{"compound": "MgZnSe2", "space_group": "P3m1", "method": "SevenNet-l3i5 (machine-learned potential)", "bulk elastic modulus [GPa]": 48}
{"compound": "W2MoGeSi5", "space_group": "Cm, #8", "method": "PET-OMAD-S (machine-learned potential)", "bulk elastic modulus [GPa]": 206}
{"compound": "Nb3CP2", "space_group": "R32", "method": "PET-OMat-S (machine-learned potential)", "bulk elastic modulus [GPa]": 199}
{"compound": "HgZnSe2", "space_group": "P3m1", "method": "PET-OMAD-S (machine-learned potential)", "bulk elastic modulus [GPa]": 55}
{"compound": "WTiO4", "space_group": "Cmmm", "method": "PET-MAD-S 1.6 (machine-learned potential)", "bulk elastic modulus [GPa]": 241}
{"compound": "InScSe3", "space_group": "P63/mmc, #194", "method": "MACE-MPA-0 (machine-learned potential)", "bulk elastic modulus [GPa]": 53}
{"compound": "Sn2Pb3Si3", "space_group": "P3m1, #156", "method": "DFT (PBE)", "bulk elastic modulus [GPa]": 37}
{"compound": "Ba2RuTaO6", "space_group": "P4/mmm, #123", "method": "MACE-MPA-0 (machine-learned potential)", "bulk elastic modulus [GPa]": 156}